Within rev-vdW-DF2, the band of the Si-O stretch of OH bonded to Si (mixed with the motion of the slab's own bonds; symmetric Si-O stretch of OH bonded to Si; 4 modes per cell) at the reacting site before the step O-H* + HfCl4 → O-HfCl3* + HCl on amorphous SiO2 with 4.1 OH per nm² (1.5 nm² cell) (remark: one small patch, and a learned potential made the glass) is found to have a mean internuclear distance r of the bonds taking part in the stretch of 1.633 Å. The band of the antisymmetric N-H stretch of weakly hydrogen-bonded NH2 bonded to Si (one mode per cell) at the reacting site after the step N-H* + SiMe3(NMe2) → N-SiMe3* + HNMe2 on Si(100)-(2×1), with one NH2 and one H on each dimer, and every NH2 on the same side of the row (1.2 nm² cell) was studied in r²SCAN+rVV10 (remark: the product may have lower forms), where its mean internuclear distance r of the bonds taking part in the stretch equals 1.013 Å, its Cartesian IFC between the bonded atoms in the bond direction equals 41.4 eV/Å² and its hydrogen-bonded H···C separation equals 2.49 Å. Within rev-vdW-DF2, the band of the N-H stretch of NH bonded to Mo and N (mixed with the antisymmetric N-H stretch of hydrogen-bonded NH2 bonded to N; one mode per cell) at the reacting site after the step N-MoF5* + N2H4 → N-MoF4(NHNH2)* + HF (earlier: MoF6 binds at N-H and loses F as HF; one surface proton had also moved) on (0001)-oriented β-Si<sub>3</sub>N<sub>4</sub> with 6.0 NH<sub>2</sub> and 6.0 NH surface species per nm² (A<sub>cell</sub> = 1.5 nm²) (remark: the product may have lower forms) is found to have a mean internuclear distance r of the bonds taking part in the stretch of 1.024 Å. The band of the O-H stretch of weakly hydrogen-bonded OH bonded to two Hf (2 modes per cell) at the reacting site after the step O-H* + HfCl4 → O-HfCl3* + HCl on hydroxylated m-HfO<sub>2</sub>(001) (7.6 μ-OH per nm²) (A<sub>cell</sub> = 1.1 nm²) was studied in rev-vdW-DF2 (remark: the product may have lower forms), where its mean internuclear distance r of the bonds taking part in the stretch equals 0.975 Å.